At the DFT (PBEsol) level, MnCoIrSn (Pmmm) shows a formation energy from the elements of -0.04 eV/atom.